* (110) PdPtIn2 surface (#123): r2SCAN surface energy γ 0.8 J/m2
* GdCu6AlSb6F42 (#2): r2SCAN calculated electronic band gap 0.0 eV
* Ca3CdZnAs2S2 (#10): HSE06 calculated electronic band gap 1.7 eV
* (100) trirutile manganese antimonate surface: r2SCAN surface energy γ 1.3 J/m2